When Si3Ge (P-4m2) doped with antimony to 3.8×10²⁰ cm⁻³ (3.12% of the germanium sites) (ordered alloy, periodically repeated neutral dopants, lattice constants fixed at the undoped r2SCAN values, no SOC) is calculated with LAK on r2SCAN geometries (remark: not checked against measurements), the zone-folding-corrected Fermi velocity ratio vF(doped)/vF(undoped band) is 1, the spectral weight retained by the unfolded band at EF is 96 %, the Sb-derived fraction of the band at the Fermi level EF is 4.6 % and the projection of the pristine host band onto the atom the dopant replaces, at the Fermi surface is 1.3 %.

When one H2O molecule in hydrogenated amorphous silicon carbonitride (SiCN:H) with 21% H (modelled as Si46N32C26H28) (at one cell's bottleneck, in a ring of 9 Si, 4 C and 5 N atoms, centred 1.68 Å from the nearest atom of the undisturbed glass, closest contact H to N 1.52 Å) is calculated with r2SCAN on r2SCAN+rVV10 geometries (remark: not checked against measurements; the glass is a bond-switching model; for the intact gas, which may also react with the glass), the overall permeation barrier along the optimal minimum-energy path (MEP) through the glass, referenced to the isolated gas species is 0.83 eV and the diffusion activation energy ED (maximum along the most favourable pathway through the glass, measured from the most stable site) is 1.37 eV.

When the reaction C6H6N* + H* → aniline at a full inhibitor layer of aniline (bound by aniline + OH* → C6H6N* + H2O; 4.2 per nm²) on a-HfO2 slab with 6.7 surface OH per nm² (surface cell area 1.19 nm²) is calculated with ωB97M-V//r2SCAN+rVV10 (remark: r2SCAN+rVV10 missed its lab check on layers' densities and losses; one patch of a glass that a learned potential made; other bonds change too), the ΔEr (gaseous product desorbed) is 1.13 eV and the desorption energy of the gaseous by-product is 1.61 eV.

We ran RPBE//rev-vdW-DF2 on the reaction CH3CH2CH2N(CH3)CH3* → CH3CHCH2N(CH3)CH3* + H* on Ni/Si-terminated NiSi(111) and found that its energy barrier for the surface reaction from the adsorbed initial state is 1.49 eV and its ETS − E(gas-phase reactant) is 1.28 eV.

When the reaction EtOH → C2H5O* + H* (by C-H scission; EtOH = ethanol) on bare Mo(110) (1.12 nm² cell, gas at 10 Pa) is calculated with transition-state theory on optB88-vdW//r2SCAN+rVV10 (remark: r2SCAN+rVV10 missed its lab check on sticking probabilities; assumes that the H is carried off; with estimated vibrations), the log₁₀ of the net reaction rate per surface site (s⁻¹) at 150 °C, side reactions ignored is 4.1, the log₁₀ of the net reaction rate per surface site (s⁻¹) at 250 °C, side reactions ignored is 3.5, the log₁₀ of the net reaction rate per surface site (s⁻¹) at 350 °C, side reactions ignored is 3.1 and the log₁₀ of the net reaction rate per surface site (s⁻¹) at 450 °C, side reactions ignored is 2.8.

When the Ru(10-11) surface [P6_3/mmc, no. 194] (unreconstructed, terrace termination with the short first interlayer spacing) is calculated with LDA on rescaled PBEsol geometries (remark: not checked against measurements), the surface energy per unit area is 3.52 J/m^2.

We ran PBEsol on r2SCAN geometries on Al on N's site (in the electrode's outer plane that the polarization points towards; nearest its centre are Al at 0.0 Å, O at 1.9 Å and N at 1.9 Å) in a stack of TiN(111)/Hf0.5Zr0.5O2 (orthorhombic)/TiN(111) + 5.6 O/nm² (remark: atoms' shifts narrowly missed their lab check; one small model of the interface; the oxide has a head-to-head domain wall; includes a wider rearrangement of the stack; atoms move off their sites) and found that its initial-state O 1s binding energy shift due to the defect, for a single atom 1.9 Å from the defect centre is 0.10 eV, its initial-state N 1s binding energy shift due to the defect, for a single atom 1.9 Å from the defect centre is -0.26 eV, its initial-state N 1s binding energy shift due to the defect, for a single atom 2.0 Å from the defect centre is -0.18 eV, its initial-state O 1s binding energy shift due to the defect, for a single atom 2.1 Å from the defect centre is 0.48 eV, its initial-state O 1s binding energy shift due to the defect, for a single atom 2.7 Å from the defect centre is -0.25 eV and its defect-induced Ti 2p core-level binding energy shift (initial-state approximation, single atom at 2.8 Å from the defect centre, lower-valued of 2 groups there) is -0.41 eV.

We ran RPBE//rev-vdW-DF2 on the reaction Al(N(CH3)2)2(iPr-amd)* → Al(N(CH3)2)(iPr-amd)* + N(CH3)2* on Al/Co-terminated CoAl(110) (iPr-amd: N,N'-diisopropylacetamidinate) and found that its ETS − E(gas-phase reactant) is 1.06 eV.

We ran transition-state theory on HSE06-D3(BJ)//r2SCAN+rVV10 on the reaction O-H* + Hf(NMe2)4 → O-Hf(NMe2)3* + HNMe2 (with further changes of bonds; Hf(NMe2)4 = tetrakis(dimethylamido)hafnium) on amorphous Si2N2O surface terminated with 1.7 NH2, 3.4 OH and 3.4 NH groups per nm² (surface cell area 1.18 nm², p = 10 Pa) (remark: r2SCAN+rVV10 missed its lab check on sticking probabilities; its edge-sharing tetrahedra may be unusually reactive; one patch of a glass that a learned potential made; other bonds change too; the slab has a lower form; with estimated vibrations) and found that its log10 of the reverse rate constant in s⁻¹ at 250 °C is 5.1.

We ran r2SCAN + Boltzmann transport with a constant mean free path on Pd2Tl [Pnma, no. 62] (relaxed using the r2SCAN functional, b the shortest axis and c the longest) (remark: this method missed its lab check; the bands' parts of the mean Hall coefficient nearly cancel, so unequal scattering could change even its sign; so anisotropic that a polycrystal's value can lie far from the mean) and found that its 295 K Hall concentration (unsigned, from the mean Hall coefficient) is 6.81 ×10²² cm⁻³ and its Hall mobility per nanometre of carrier mean free path (T = 295 K) is 0.631 cm²/Vs.

We ran r2SCAN ΔSCF on an O atom (of a hydroxyl; neighbours In at 2.13 Å (which has 5 O), In at 2.17 Å (6 O); H at 0.985 Å; 0.98 Å from the defect) at an O vacancy holding two H (charge 0; as one H on metal and a hydroxyl; the missing O was bonded to 3 In; nearest metals In at 2.0 Å, In at 2.1 Å, In at 2.3 Å, Zn at 3.0 Å and Zn at 3.2 Å) in amorphous InGaZnO4 (a-InGaZnO4) (remark: a learned potential made the glass; it may ionize in a larger cell; includes a lasting rearrangement of the glass) and found that its EB(O 1s) − ⟨EB(O 1s, defect-free film)⟩ is 1.10 eV.

We ran ωB97M-V/SMD//B3LYP-D4 on the Si–N bond-breaking reaction between H2F3⁻ and a cluster mimicking silicon nitride (SiF3-N(SiH3)2) under aqueous conditions (3 extra explicit H2O, [etchant] = 1 M, associative pathway) (remark: this method missed its lab check) and found that its Gibbs free energy of the reactant complex relative to the separated reactants at 25 °C is 25.5 kJ/mol, its activation free energy from the separated reactants to the first transition state (Si–F bond formation) at 25 °C is 26.2 kJ/mol, its G(first intermediate, adduct) − G(separated reactants) at 25 °C is -18.9 kJ/mol, its ΔG(TS2, Si–F formation + H transfer) vs. separated reactants at 25 °C is 4.5 kJ/mol, its G_rel of intermediate 2 (adduct, 25 °C, reference: reactants at infinite separation) is -12.1 kJ/mol and its ΔG(separated reactants → TS3) at 25 °C with 3 H transfers in TS3 is 3.8 kJ/mol.

When an In atom (with a share of the trapped electrons; neighbours O at 2.15, 2.16, 2.22 and 2.31 Å; nearest metal In at 2.82 Å; 2.38 Å from the defect) at interstitial H (charge -1; as a hydroxyl; nearest metals Zn at 2.3 Å, In at 2.4 Å, In at 2.7 Å, In at 2.8 Å and In at 3.0 Å) in amorphous In-Ga-Zn oxide (In:Ga:Zn = 3:1:2) is calculated with DFT (r2SCAN) (remark: a learned potential made the glass; metals trap two of the electrons, and in HSE06 such forms are almost never as stable as charge +1; includes a lasting rearrangement of the glass), the change in s-orbital occupation in the atomic sphere relative to the same atom in the defect-free structure is 0.11.

We ran DFT (r2SCAN) on a tin–tin defect pair (SnZn–SnZn) in zincite (ZnO) (net charge +2 e) and found that its q_Bader(Zn) averaged over 2 atoms 3.6 Å from the defect center is 1.27 e and its Q_Zn (Bader, single atom at r = 3.7 Å from the defect centre) is 1.28 e.

When a Ge atom (bonded to 4 F) of gaseous germanium tetrafluoride (GeF4) (gas phase, single molecule) is calculated with r2SCAN on r2SCAN+rVV10 geometries, the Ge Bader charge (ground state) is 2.69 e and the Ge Bader charge (core-hole state, incl. hole charge) is 3.09 e.

We ran ωB97X-D3(BJ) on gaseous SbFCl⁺ (singlet, cation of: chlorofluoroantimony) and found that its harmonic frequency ω_1 (of 3 modes, lowest first) is 196 cm⁻¹, its harmonic frequency ω_2 (of 3 modes, lowest first) is 469 cm⁻¹ and its harmonic frequency ω_3 (of 3 modes, lowest first) is 722 cm⁻¹.

We ran r2SCAN + T-matrix and Boltzmann transport on interstitial Li in zinc-blende GaAs [F-43m] (charge +1, no free-carrier scattering) (remark: this method missed its lab check on dopants that give free carriers; the defect's scattering is probably a little low) and found that its 300 K lattice thermal conductivity at a defect density of 1E17 cm-3 is 42.6 W m-1 K-1, its lattice thermal conductivity at 300 K for a defect concentration of 1 × 10¹⁸ cm⁻³ is 42.5 W m-1 K-1, its phonon contribution to the thermal conductivity at 300 K with 1 × 10¹⁹ defects per cm³ is 41.5 W m-1 K-1, its κL at 300 K with 1 × 10²⁰ defects/cm³ is 35.6 W m-1 K-1 and its κph (T = 300 K, n_def = 1 × 10²¹ cm⁻³) is 22.3 W m-1 K-1.

We ran rev-vdW-DF2 on SiH2I2 adsorbed on Si-terminated PtSi(011) (axes b < a < c) precovered with 6.3 Cl per nm² (supercell area of 1.58 nm²) (remark: the surface itself rearranges) and found that its d(I–Si) in the adsorbate is 2.46 Å and its d(Si–H) in the adsorbate is 1.49 Å.

When a thin-film stack with amorphous HfO2 over amorphous InGa3Zn2O8 (interface ID: 1) is calculated with HISS (remark: one small model of the interface; the same calculation in HSE06 missed its lab check), the valence band offset, EV(a-InGa3Zn2O8) − EV(a-HfO2) is -0.59 eV and the ΔEC = EC(a-HfO2) − EC(a-InGa3Zn2O8) is 3.14 eV.

When C on N's site next to O on N's site in BN [F-43m] (in its lowest form at each charge) is calculated with DD-r2SCAN (remark: not checked against measurements), the relaxation volume in charge state 0 is 2.2 Å^3, the biaxial strain coefficient of the defect formation energy ((001) plane, tensile positive), lowest value over all orientations, charge state 0 is -92 meV/%, the max. slope of formation energy vs. (001) biaxial tensile strain across orientational variants of the defect, charge 0 is -84 meV/%, the lowest slope of formation energy vs. tensile strain among defect orientations, uniaxial stress along [110], charge 0 is -53 meV/% and the maximum ∂E_form/∂ε over orientations, uniaxial tension along [110] with lateral relaxation, charge state 0 is -37 meV/%.

We ran r2SCAN+rVV10 on the reaction Ga* + SiBr4(g) → [1 Si in Ga's place, with 1 Br adsorbed]* + GaBr3(g) at a top Ga atom (originally bonded to 3 O) on clean β-Ga2O3(010) surface (1.37 nm² supercell) (remark: not checked against measurements; the surface is metastable, as it has a lower form) and found that its ΔE of the conversion reaction is -3.78 eV.

We ran DFT (r2SCAN) on an O atom (bonded to 2 In and 2 Zn; 3.54 Å from the defect) at interstitial H (charge +1; as a hydroxyl; nearest metals Zn at 2.4 Å, Zn at 2.4 Å, In at 2.7 Å, In at 2.8 Å and In at 2.8 Å) in amorphous In-Ga-Zn-O (In:Ga:Zn = 2:1:3) (remark: not checked against measurements; a learned potential made the glass; without the cell's charged background, about 0.2 eV higher per unit of positive charge; with the core hole its sign may differ) and found that its O 1s binding energy shift without final-state effects, relative to the O average in the defect-free film is -0.02 eV and its ΔEB(O 1s, initial state) with respect to the same site in the defect-free cell is 0.03 eV.

When the PtAl2(100) surface [Fm-3m, no. 225] (fluorite-type structure, 17.7 Å slab, with a stepped cut in a cell of 4.17 × 8.34 Å) is calculated with DFT (r2SCAN), the work function Φ (the lower of its 2 distinct values) is 4.11 eV and the work function Φ (the higher of its 2 distinct values) is 4.53 eV.

We ran PBEsol ΔSCF on r2SCAN geometries on a sulfur–zinc defect pair (SSi–ZnSi) in diamond cubic Si (charge 0, atom: S with 3 Si at 2.34 Å and 1 Zn at 2.61 Å, part of the defect) (remark: such values missed their lab check, which had only other elements; one k-point can split like atoms by about 0.3 eV; less sure, as charge may have moved towards the hole) and found that its S 2p core-level binding energy shift relative to substitutional S on the Si site in charge state 0 is 0.45 eV.